Simulation summary

compound & space group & system & functional & result \\
\hline
tetragonal La$_2$Ru$_2$GeSi & P4mm & at 4 GPa & PET-OMAD-S (machine-learned potential) & average volume per atom 20.1 Å³ per atom \\
hexagonal TiPtIn & P6$_3$/mmc & - & r2SCAN+rVV10 & formation energy -0.66 eV atom⁻¹ \\
NiSbAs & Pmn21 & - & PBEsol+DMFT & largest screened d-shell local moment in the paramagnetic phase 0.059 Bohr magnetons; maximum short-time (τ = 0) d-shell moment 1.003 Bohr magnetons; m*/m$_{band}$ 1.110 \\
monoclinic manganese niobate & C2/m & - & PBEsol+DMFT & largest screened d-shell local moment in the paramagnetic phase 4.848 Bohr magnetons; maximum short-time (τ = 0) d-shell moment 4.863 Bohr magnetons \\